Simulation summary

## ordered InSe0.5S0.5(100) in Pmn21, d_slab = 4.0 Å
PBEsol+D3 results
computed smallest direct gap: 1.355 eV

## ordered Hf0.5Zr0.5Cl4 in P2
PBE+D3(BJ) results
remark: doubtful
volume: 27.3 Å³/atom

## ordered Sn0.5Si0.5O2 in P-421m
HSE06+D3(BJ)-ATM results
computed smallest direct gap: 3.586 eV

## ordered Ge2.5Si0.5N4 in I-4, Bi_Ge center (site 2 of 2), 1 in every 10 substituted
GGA-PBEsol results
remark: doubtful: it includes the strain energy of another functional's geometry
substitution energy: 4.58 eV